First-principles data

crystal & case & functional & remark & result \\
\hline
elementary step Mo(C6H6)(CO)* + * → Mo(CO)* + C6H6* on Mo(110) & - & RPBE//rev-vdW-DF2 & this method puts whole depositions too far uphill; close to its periodic image, so may depend on the cell's size & reaction energy (each species adsorbed separately) 0.24 eV \\
amorphous Si3N4 film surface with NH2 and NH site densities of 4.3 and 4.3 nm⁻², respectively & reaction N-H* + SiMe3Cl → N-SiMe3* + HCl (SiMe3Cl = chlorotrimethylsilane), slab cell with a surface area of 1.16 nm² & HSE06-D3(BJ)//r²SCAN+rVV10 & not checked against measurements; its edge-sharing tetrahedra may be unusually reactive; one patch of a glass that a learned potential made; the adsorbed by-product has given its proton to another atom; the slab has a lower form & reaction energy (from the separated reactants to the adsorbed products) -0.86 eV; desorption energy of the gaseous product 0.85 eV \\